[r2SCAN+rVV10] Pd (110)/CdSnP2 (110): shortest nearest-neighbour distance across the interface = 2.18 angstrom, interface dipole potential = -0.0520 eV